Computed values

We ran scalar-relativistic r²SCAN on a single gas-phase pair of neutral Ne and Cd atoms (lowest-energy state found, μ > 0 for Cd(δ+) polarity) and found that its dipole moment (0.5 Å apart) is -0.42 D, its dipole moment (0.6 Å apart) is -0.88 D, its dipole moment (0.7 Å apart) is -1.39 D, its dipole moment (0.8 Å apart) is -1.40 D, its dipole moment (0.9 Å apart) is -1.32 D and its dipole moment (1 Å apart) is -4.84 D. When gaseous BH3(NHMe2) is calculated with PBE0-D3(BJ), the dipole moment is 5.11 D, the HOMO energy is -7.70 eV, the calculated HOMO-LUMO gap is 7.21 eV, the zero-point energy is 333.7 kJ/mol, the standard entropy at 298 K is 304 J/(mol K) and the harmonic wavenumber of the strongest infrared band is 2480 cm-1. We ran PBE0-D3(BJ) on gaseous [Ag(OtBu)]2 and found that its dipole moment is 1.12 D, its HOMO energy is -6.03 eV, its calculated HOMO-LUMO gap is 3.96 eV, its zero-point energy is 653.5 kJ/mol, its standard entropy at 298 K is 564 J/(mol K) and its harmonic wavenumber of the strongest infrared band is 1214 cm-1. When an isolated pair of neutral Mo and Rh atoms (lowest electronic state found, positive if the Rh end is positive) is calculated with scalar-relativistic r²SCAN, the dipole moment (1.3 Å apart) is -1.10 D, the dipole moment (1.4 Å apart) is -1.12 D, the dipole moment (1.5 Å apart) is -1.15 D, the dipole moment (1.6 Å apart) is -1.24 D, the dipole moment (1.8 Å apart) is -1.51 D and the dipole moment (2 Å apart) is -0.66 D. When a single gas-phase pair of neutral Cl and Pd atoms (lowest-energy state found, μ > 0 for Pd(δ+) polarity) is calculated with scalar-relativistic r²SCAN, the dipole moment (0.6 Å apart) is -0.25 D, the dipole moment (0.7 Å apart) is -0.23 D, the dipole moment (0.8 Å apart) is 0.84 D, the dipole moment (0.9 Å apart) is 1.27 D, the dipole moment (1 Å apart) is 1.77 D and the dipole moment (1.1 Å apart) is 2.20 D. We ran ωB97M-V without VV10//ωB97X-D3(BJ) on gaseous MoCp(CO)2 (name: dicarbonyl(cyclopentadienyl)molybdenum) and found that its dipole moment is 3.87 D. When a single gas-phase pair of neutral Sr and Cs atoms (lowest-energy state found, μ > 0 for Cs(δ+) polarity) is calculated with scalar-relativistic r²SCAN, the dipole moment (2.4 Å apart) is 2.55 D, the dipole moment (2.6 Å apart) is 3.92 D, the dipole moment (2.8 Å apart) is 4.85 D, the dipole moment (3 Å apart) is 5.37 D, the dipole moment (3.25 Å apart) is 5.75 D and the dipole moment (3.5 Å apart) is 6.06 D. We ran scalar-relativistic r²SCAN on a single gas-phase pair of neutral Mg and Cd atoms (lowest-energy state found, μ > 0 for Cd(δ+) polarity) and found that its dipole moment (0.2 Å apart) is -0.68 D, its dipole moment (0.25 Å apart) is -1.56 D, its dipole moment (0.3 Å apart) is -2.36 D, its dipole moment (0.35 Å apart) is -2.32 D, its dipole moment (0.4 Å apart) is -0.09 D and its dipole moment (0.45 Å apart) is 0.27 D.